| compound | symmetry | case | functional | remark | result | lab value |
|---|---|---|---|---|---|---|
| W5Mo | Cmmm, #65 | - | GGA-PBE | - | a 3.176 Å; unit cell dimension b 4.498 Å; lattice parameter c 13.49 Å; calculated density 17.49 g/cc; mean nearest-neighbor separation 2.749 Å; shortest interatomic contact 2.745 Å | - |
| WSO6 | R-3 | - | LDA | - | bulk modulus K 138 GPa | - |
| vacancy-ordered double perovskite Cs2SnCl6 | - | neutral tin vacancy (VSn), 36-atom cell | r2SCAN+rVV10 | - | theoretical widest DOS gap near the Fermi level EF 0.981 eV; theoretical energy of the lowest unoccupied state relative to the highest occupied state 0.975 eV | undoped Cs2SnCl6 (vacancy-ordered double perovskite, Fm-3m): band gap = 3.9 eV |
| In3Ga3Se2STe3 | - | atomically thin sheet | PBEsol+D3(BJ) | doubtful: it includes the strain energy of another functional's geometry | alloy formation energy referenced to the corresponding InGaSeTe and InGaSTe sheets -3.449 meV atom⁻¹ | - |
| PtPdSe2S2 | P-1, #2 | neutral selenium antisite on the sulfur site (SeS) (next to 2 Pd and 1 S), 24-atom cell | PBE0@PBE | - | theoretical widest DOS gap near the Fermi level EF 1.677 eV; theoretical energy of the lowest unoccupied state relative to the highest occupied state 1.677 eV | - |
| 1T-SnSe2 | P-3m1, #164 | atomically thin sheet, 5 layers | PBE0@PBE | - | theoretical smallest direct gap 2.130 eV | bulk SnSe2 (CdI2 type, P-3m1): smallest direct gap = 1.97 eV (single crystal, 77 K, allowed direct transitions, optical absorption edge) |
| Ga2AlB2N5 | Imm2 | C substituting for N (next to 2 B), 1 in 25 | r²SCAN | - | net spin magnetic moment per cell 1 Bohr magnetons; maximum site-projected spin moment 0.299 Bohr magnetons | - |
| Sn3GeSi8 | Cm | neutral Ge-on-Sn antisite (site 2 of 3), 36-atom cell, from the pure elements | GGA-PBEsol | - | defect formation enthalpy ΔHf -0.32 eV | - |
| Ni | Fm-3m | - | GGA-PBEsol | - | a 3.463 Å | a = 3.5 Å (fcc) |
| gamma-GaSe | R3m | sheet, 1 layer | PBE0@PBE | - | IP 6.62 eV | GaSe (phase not stated): ionisation energy = 5.4 eV |
| Ge5STe4 | Cm | (010) surface, 4.1 Å film | LDA | doubtful: it includes the strain energy of another functional's geometry | E_surf 0.36 J m-2 | - |
| TaB | Cmcm | neutral Ta vacancy, 28-atom cell | GGA-PBEsol | - | electronic DOS in a window of about ±0.4 eV centered on the Fermi energy 0.266 states/eV per atom | - |
| CoNiSi2 | P21, #4 | (0 0 1) face, 8.8 Å film | GGA-PBEsol | - | WF 4.76 eV | - |
| Rb2PbCl6 | Fm-3m, #225 | zirconium substitutional on lead (ZrPb), 1 in 4 | r²SCAN | - | a 10.25 Å; doped-site bond distance d_avg, averaged over the 6 nearest neighbours 2.472 Å; change in cell volume per atom -0.698 % | - |
| ordered In0.5Ga0.25Al0.25Sb | Cm, #8 | (0 1 0) face, 9.1 Å film | PET-OMAD-S+D3(BJ) (machine-learned potential) | - | E_surf 0.71 J m-2 | - |
| C2Si | P3m1, #156 | (11-20) face, 8.8 Å film | HSE03 | doubtful: the step to a band edge, which was taken from another method's bands, may not hold here | theoretical energy band gap 0.32 eV | - |